First-principles data

1. beta-Ga2O3 in C2/m, Li on Ga's site next to interstitial H, charge +1, spin 1, on the Ga site with 4 O at a mean 1.84 Å, about Cs symmetry, nucleus: O with 3 Ga at 1.85 to 2.01 Å, 2.44 Å from the atom with the most spin, mean of 2 alike: HSE06 ¹⁷O isotropic hyperfine coupling constant -20.6 MHz, uniaxial hyperfine constant b of the oxygen-17 nucleus (A∥ = a + 2b) -14.0 MHz, C_Q(¹⁷O) 2.81 MHz, asymmetry parameter of the electric-field-gradient (EFG) tensor 0.11, Voronoi spin population of the atom 0.160 electrons, site-projected net spin of s character (PAW sphere) 0.006 electrons
2. isolated slab with 6 metal-atom layers built from bulk P21/c Hf0.5Zr0.5O2 in the (-111) orientation, alternate hafnium and zirconium planes, bare faces, 2 gallium in place of hafnium and 1 oxygen vacancy per 44 Å² cell, dopants in the first cation layer from the surface: LDA on r²SCAN+rVV10 geometries (remark: the same calculation in r2SCAN+rVV10 missed its lab check) segregation energy of Ga from the film's middle, negative if favorable -0.803 eV per Ga
3. one Ca atom on free-standing graphene with a six-atom hole (one ring) whose 6 rim atoms each carry one F: r²SCAN+rVV10 (remark: this method missed its lab check) saddle-point energy for permeation relative to the free atom -2.26 eV, saddle-point energy for Ca permeation through the sheet, relative to bulk Ca -0.02 eV, E_TS for penetration vs. adatom on the pristine sheet -1.07 eV
4. cubic SrTiO3 (Pm-3m) with W on 6.25% of the Ti sites (1.0×10²¹ cm⁻³), periodic array of neutral dopants, at the undoped r2SCAN lattice, no spin-orbit coupling: r²SCAN (remark: the same calculation in HSE06 missed its lab check) optical effective mass of the undoped host in the rigid-band approximation at the same electron concentration 0.783 m0, unscreened ħω_p (undoped host, rigid bands, same electron concentration) 1.92 eV